Crystal  Space group  Case  Functional  Remark  Result
CsLi2I3  #115  -  DFT (r2SCAN)  -  bulk modulus 14 GPa
Pt5Pd  #123  -  DFT (PBEsol)  -  computed band gap 0.00 eV
perfluoronaphthalene (C10F8)  -  under an applied pressure of 0.5 GPa  HSE06+D3  -  computed band gap 4.05 eV
Mg2CdZnS4  #8  under an applied pressure of 1.5 GPa  GLLB-SC  -  computed band gap 3.88 eV
BaGa2HfO6  #148  -  DFT-LDA  -  volume 14.7 Å³/atom
ScGaSi2  #164  -  AM05  doubtful: it includes the strain energy of another functional's geometry  formation energy -0.35 eV/atom
PdNiSi2  #99  -  MN12-L  -  density of states within about 0.2 eV of the Fermi level 0.249 states/eV per atom; mean Fermi velocity 6.373 10⁵ m/s
CdZn2O3  #156  +2.25% biaxial strain in (10-10), no Poisson relaxation  DFT (PBEsol)  -  energy relative to the unstrained cell 10.15 meV/atom; mean in-plane stress, positive in tension 6.060 GPa
NiAu2  #65  Cmmm ordered phase  SCAN  -  volume 14.8 Å³/atom
Mn2Fe5Pt  #44  -  MACE-MPA-0 (machine-learned potential)  not the ground state; without LO-TO splitting  highest zone-center phonon 262 cm-1
Sn7S5Se2  #166  -  DFT (PBEsol)  -  volume 24.4 Å³/atom
GaIn4AsSb4  #8  -  MACE-MPA-0 (machine-learned potential)  -  formation energy -0.14 eV/atom